Simulation summary

crystal	space group	system	functional	remark	formation energy [eV/atom]
trigonal Mn₃Cu₃Sn₂	P-3m1	2/2 SL	MACE-MPA-0 (machine-learned potential)	-	0.1
hexagonal TaWSe₂S₂	P-6m2	2/2 SL	r2SCAN+rVV10	-	-0.9
Ga₂TeSe	-	two-dimensional structure	PBE+D3(BJ)	-	-0.4
CaLaPbSn5	Pmmm	2 + 2 superlattice	GGA-PBE	doubtful: it includes the strain energy of another functional's geometry	-0.5
V3Mn3SnPb	P-6m2	1 + 1 superlattice	r²SCAN	doubtful: it includes the strain energy of another functional's geometry	0.2
TaAs2	C2/m	-	PET-OMAD-S (machine-learned potential)	-	-0.5
orthorhombic AgCu₂Sn	Pmm2	-	GGA-PBEsol	-	0.0
monoclinic ZrWSn₂Se₄S₄	P2	2/2 SL	r²SCAN	-	-0.7
monoclinic ZrSnSe₄	C2/m	-	LDA	-	-0.8
monoclinic InGaNAs	Pc	2/2 SL	GGA-PBEsol	-	0.0
monoclinic CuNiInSb	P2₁	2/2 SL	GGA-PBE	-	-0.1
TiWC	P3m1	-	MACE-MPA-0 (machine-learned potential)	-	-0.5
LiAu3	P63/mmc	-	PET-MAD-S 1.6 (machine-learned potential)	-	-0.3
orthorhombic Sc₂AlN₃	Immm	-	MS2	doubtful: it includes the strain energy of another functional's geometry	-1.7
trigonal Na₂GaAlO₄	P-3m1	-	MACE-MPA-0 (machine-learned potential)	-	-2.0
hexagonal LuAuSn	P6₃mc	-	LDA	-	-0.8
In2Al2AsPSb2	Pmm2	1 + 1 superlattice	GGA-PBE	-	-0.2
In2GaSb3	P3m1	-	revPBE	doubtful: it includes the strain energy of another functional's geometry	-0.2
InS	-	two-dimensional structure	PBE+D3(BJ)	-	-0.5
tetragonal SrCaH₄	P4/mmm	1/1 SL	PBE+D3(BJ)	-	-0.6
orthorhombic LaNiC₂	Amm2	-	PET-OMat-S (machine-learned potential)	-	-0.3
hexagonal MoWS₂Se₂	P-6m2	1/1 SL	PBE+D3(BJ)	-	-0.8
tetragonal LaPd₂Ga₂	P4/nmm	-	r²SCAN	doubtful: it includes the strain energy of another functional's geometry	-0.9
tetragonal Mg₄SiGe	P4/mmm	1/1 SL	GGA-PBE	doubtful: it includes the strain energy of another functional's geometry	-0.2